First-principles data

Task: estimate the WC result for CsLuTe2 [R-3m, no. 166].
Answer: effective mass of electrons 0.42 m_0

Q: What does r²SCAN give for Ra2SeF2 [I4/mmm]?
A: The effective mass of electrons is 0.27 m_0.

Task: estimate the AM05 result for Cd2I3Cl3 [C2, no. 5].
Answer: effective mass of electrons 1.20 m_0

Q: What does GGA-PBEsol give for Bi2Sb4O8Se [P-1]?
A: The effective mass of electrons is 0.57 m_0.

Q: What does r²SCAN give for Zn4SeTe3 [I-42m, no. 121]?
A: The effective mass of electrons is 0.12 m_0.

Task: estimate the HSE06+D3(BJ) result for In6Te3Se2S [P1] (remark: doubtful: it relaxed to a cell whose proportions differ from the given one's by over 8%).
Answer: effective mass of electrons 0.18 m_0

Q: What does r2SCAN+D3(BJ) give for Zn2SnSe4 [I-42m, no. 121]?
A: The effective mass of electrons is 0.18 m_0.

Q: What does rVV10 give for BaSeSO6 [R3, no. 146]?
A: The effective mass of electrons is 1.59 m_0.

Q: What does r2SCAN+D3(BJ) give for Sr2CdSe3 [Immm, no. 71]?
A: The effective mass of electrons is 0.21 m_0.

Q: What does r²SCAN give for Rb4Li4TeSe3 [I4mm, no. 107]?
A: The effective mass of electrons is 0.28 m_0.

Q: What does r²SCAN give for Sc2InAlN4 [R3m, no. 160]?
A: The effective mass of electrons is 0.48 m_0.

Q: What does TASK give for BaSrSn [F-43m, no. 216]?
A: The effective mass of electrons is 0.83 m_0.

Task: estimate the GGA-PBEsol result for Rb3KBr4F4 [Amm2, no. 38].
Answer: effective mass of electrons 1.01 m_0

Q: What does r²SCAN give for Ba5SrSSe3Te2 [Cm, no. 8] (remark: doubtful)?
A: The effective mass of electrons is 0.41 m_0.

Task: estimate the r²SCAN result for Be2CuGaTe4 [I-42m, no. 121].
Answer: effective mass of electrons 0.34 m_0

Q: What does DFT-LDA give for CdZn3S3Se [P3m1, no. 156]?
A: The effective mass of electrons is 0.13 m_0.

Q: What does HLE17 give for HfSi2C3 [Pmm2, no. 25]?
A: The effective mass of electrons is 0.43 m_0.

Q: What does GAM give for RbKLi2Te2 [P4mm]?
A: The effective mass of electrons is 0.23 m_0.

Task: estimate the rev-vdW-DF2 result for TaTe2H [R3m, no. 160].
Answer: effective mass of electrons 0.42 m_0

Q: What does GGA-PBEsol give for La2OSeF2 [R-3m, no. 166]?
A: The effective mass of electrons is 1.48 m_0.

Task: estimate the r²SCAN result for BeZn4S3Se2 [R3m].
Answer: effective mass of electrons 0.19 m_0

Q: What does GGA-PBEsol give for Ca4PBiBr2 [P2/m, no. 10] (remark: doubtful)?
A: The effective mass of electrons is 0.31 m_0.

Task: estimate the BEEF-vdW result for Mg2AsP7 [P1, no. 1].
Answer: effective mass of electrons 0.44 m_0

Q: What does GGA-PBEsol give for Lu5ScWO12 [P1, no. 1] (remark: doubtful)?
A: The effective mass of electrons is 2.65 m_0.

Task: estimate the r²SCAN result for Mg3O2Se [Cc, no. 9].
Answer: effective mass of electrons 0.26 m_0

Task: estimate the r²SCAN result for Cs2KMoBr3F3 [Fmm2, no. 42] (remark: doubtful).
Answer: effective mass of electrons 1.17 m_0

Task: estimate the r²SCAN result for Cs2K2ZnP2 [R-3m, no. 166].
Answer: effective mass of electrons 0.31 m_0

Task: estimate the GGA-PBEsol result for Na2MgSnSe4 [I-4, no. 82].
Answer: effective mass of electrons 0.24 m_0

Task: estimate the SG4 result for Cs2LaBiTe4 [P2/m] (remark: doubtful).
Answer: effective mass of electrons 0.27 m_0

Q: What does HISS give for Cs3LaSc2S6 [Cm, no. 8] (remark: doubtful)?
A: The effective mass of electrons is 0.59 m_0.

Q: What does GGA-PBEsol give for ZrGeO4 [I-4m2, no. 119]?
A: The effective mass of electrons is 0.60 m_0.

Q: What does SCAN give for CuAlSTe [I212121]?
A: The effective mass of electrons is 0.23 m_0.